First-principles data

gaseous AuH⁺ (doublet, cation of: gold monohydride) was studied in ωB97X-D3(BJ), where its internuclear separation R(Au–H) equals 1.538 Å.